Computed values

Crystal	Case	Method	Remark	Ni 2p3/2 binding energy (referenced to the Fermi level, calibrated to one measured line) [eV]
bare, unpassivated NiSi(010) (space group No. 62, Pnma setting, b shortest)	surface Ni atom (bonded to 6 Si, and to Hf of the adsorbate; 1.3 Å below the adsorbate-free surface's top heavy atom; one of 2 alike) beside reacted HfI4 (split into HfI2 (on Ni and Si), I (on Ni) and I (on Si)), coverage 0.89 × 10¹⁴ cm⁻²	r2SCAN ΔSCF on r2SCAN+rVV10 geometries	its lab check passed, but had no case like this; the thin slab distorts; the surface is metastable, as it has a lower form; its calibration, in a metal, may not carry over; other products may be lower	853.18